DFT results

amorphous SiO2 with 4.1 OH per nm², reaction O-[C2H6ClSi]* + HfCl4 → O-HfCl3* + [C2H6ClSi]Cl at a full inhibitor layer of dichlorodimethylsilane (bound by SiMe2Cl2 + H* → SiC2H6Cl* + HCl; 2.8 per nm²), 1.45 nm² cell; optB88-vdW//r2SCAN+rVV10 (remark: not checked against measurements; one patch of a glass that a learned potential made; the slab has a lower form); TS energy relative to separated reactants: 1.28 eV; activation energy E_a referenced to the adsorbed state: 1.88 eV; reaction energy to the adsorbed products, relative to the separated reactants: -0.02 eV; reaction energy to the fully separated products, referenced to the separated reactants: 0.39 eV